With DFT (r2SCAN), we obtain for Sc4Ni2InSi4 [C2/m] a density of 4.81 g/cm3, a formation energy ΔEcp relative to the most competing phases of -9 meV atom⁻¹, a cohesive energy of 5.06 eV/atom and a N(EF) of 0.31 per eV per atom. Calculations on Ag3KS2 [P-3m1] with HSEsol yield a net magnetization of 0.00 Bohr magnetons per atom.